Crystal  System  Method  Remark  Calculated forbidden energy gap of the dopant-free host [eV]
ZnO (space group P6_3mc) doped with 5.9×10²⁰ cm⁻³ of Sb replacing 1.39% of the Zn atoms  periodic dopant array, charge state q = 0, cell fixed to the undoped r2SCAN lattice, local symmetry 3m, no SOC  LAK on r2SCAN geometries  not checked against measurements  1.463